DFT results

BaNi2P2O8 (space group R-3), Sn substituting for P, 1 in 8 by LDA+U (remark: not the ground state) -> total spin magnetic moment of the cell 15 μB, maximum atom-resolved spin moment 1.708 μB